{"compound": "hydroxylated α-Al2O3(0001) slab carrying 15.3 bridging OH groups per square nanometer of surface", "system": "Hf atom (bonded to 4 Br, and to 3 O of the surface) of intact adsorbed HfBr4, at a coverage of 0.73/nm²", "method": "r2SCAN ΔSCF on r2SCAN+rVV10 geometries", "remark": "not checked against measurements; less sure for a transition metal in a compound", "Hf 4f7/2 binding energy shift relative to Hf bonded to 4 Br in gas-phase HfBr4 [eV]": -2.56, "Hf 4f7/2 XPS shift due to initial-state effects, relative to Hf with 4 bonded Br neighbors in HfBr4 vapor [eV]": -1.65, "screening contribution to the Hf 4f7/2 binding energy shift with respect to Hf bound to 4 Br atoms in gaseous HfBr4 [eV]": -0.91}
{"compound": "Ti-doped tetragonal Hf0.5Zr0.5O2 (P42/nmc) with 6.25% of the cation sites substituted", "system": "-3% biaxial strain relative to the polar phase's (111) plane, lowest-energy orientation for this phase, one Hf15Zr15Ti2O64 SQS cell", "method": "r2SCAN+rVV10", "remark": "the tetragonal cell is distorted, and is tetragonal only on average", "average Bader charge per Ti atom [e]": 2.35, "average Bader charge per Hf atom [e]": 2.72, "average Bader charge per Zr atom [e]": 2.68, "average Bader charge per O atom [e]": -1.34}